At the r2SCAN ΔSCF on r2SCAN+rVV10 geometries level, a C atom (in C9H15Pt; bonded to 3 H and Pt; one of 3 alike) of the adsorbed product of the step Pt(MeCp)Me3 → C9H15Pt* + H* (Pt(MeCp)Me3 dissociates at a C-H bond of the ring's methyl) on clean Ru(0001) (coverage 0.99 per nm²) (remark: its lab check passed, but had no case like this; the product may have lower forms; a charge-transfer final state, so the main line may lie higher) shows a core-level C 1s binding energy (from the Fermi level, calibrated to one measured line) of 284.48 eV.
According to HSE06-D3(BJ)//r2SCAN+rVV10, the reaction O-H* + SiHCl3 → O-SiHCl2* + HCl on amorphous Si2N2O with 1.7 NH2, 3.4 OH and 3.4 NH per nm² (1.18 nm² cell) (remark: not checked against measurements; its edge-sharing tetrahedra may be unusually reactive; one patch of a glass that a learned potential made; the adsorbed by-product has given its proton to another atom; the slab has a lower form) has a reaction energy (from the separated reactants to the adsorbed products) of -1.45 eV and a desorption energy of the gaseous product of 0.78 eV.